Calculated properties

Crystal	Symmetry	System	Method	Remark	Surface energy [J/m2]
NbNiAs	#62	(001) face, 3.6 Å film	BLYP	doubtful: it includes the strain energy of another functional's geometry	0.98
HfTi4N4	#87	(001) face, 4.2 Å film	r2SCAN	-	1.62
Ba2CdBi2	Cmc21	(100) surface, 7.5 Å film	HSE06	-	0.60
BaPd2Sb2	#129	(100) face, 9.4 Å film	PBEsol	-	0.75
Cd3Hg2S2Te3	R3m	(11-20) surface, 8.8 Å film	r2SCAN+D3(BJ)	-	0.29
SrTlO2Br	P21/m	(010) surface, 6.5 Å film	PBEsol	-	0.40
Ag2H2F5	#71	(100) face, 7.1 Å film	PET-OMAD-S (machine-learned potential)	-	0.34
NaIrS2	P-3m1	(11-20) surface, 9.1 Å film	PBEsol	-	1.24
YAgSSe	P21	(001) surface, 13.0 Å film	PET-MAD-S 1.6 (machine-learned potential)	-	0.59
IrGaGe2	#63	(110) face, 10.7 Å film	r2SCAN	-	1.23
LaPtAlSi2	#107	(100) face, 13.0 Å film	r2SCAN+SOC	-	1.06
Y3Sc2AlN6	C2/m	(010) surface, 4.9 Å film	PET-OMat-S (machine-learned potential)	-	2.38
Sc6Te2Se	C2/m	(010) surface, 7.6 Å film	PBEsol	-	1.23
Pd2PtSn2	Cmc21	(100) surface, 8.6 Å film	HSE06	doubtful: it includes the strain energy of another functional's geometry	1.26
NbCoGe	Pnma	(010) surface, 3.7 Å film	r2SCAN+rVV10	-	2.56
Y2ScGe2	#127	(101) face, 9.1 Å film	PET-OMAD-S (machine-learned potential)	-	1.51
RbUAuSe3	#63	(110) face, 11.9 Å film	LDA	doubtful: it includes the strain energy of another functional's geometry	0.64
NbFeGe	#62	(010) face, 7.6 Å film	r2SCAN	-	1.74
Y2NBi	P4/nmm	(100) surface, 11.3 Å film	HSEsol	doubtful: it includes the strain energy of another functional's geometry	1.19
Ca2AgCu2	#15	(010) face, 5.6 Å film	LDA	doubtful: it includes the strain energy of another functional's geometry	0.91
double perovskite Ba2YMoO6	-	(110) face, 11.8 Å film	SevenNet-l3i5 (machine-learned potential)	-	0.86
Zr4AsN2S	#187	(11-20) face, 8.4 Å film	PBEsol	-	1.92
TiTa2Ge3Si3	#5	(001) face, 13.3 Å film	PBEsol	-	2.39
La4YGa5	P4/mmm	(110) surface, 10.3 Å film	PET-MAD-S 1.6 (machine-learned potential)	-	0.80